formula, space group, functional, E_form [eV/atom]
C14H18Br2HgN2, P-1, r2SCAN+rVV10, -0.12